| compound | symmetry | method | remark | energy of mixing from Tl3AsSe3 and Tl3AsS3 in the R3m structure [meV/atom] |
|---|---|---|---|---|
| monoclinic Tl3AsSeS2 | Cm | PW91 | doubtful: it includes the strain energy of another functional's geometry | 3.007 |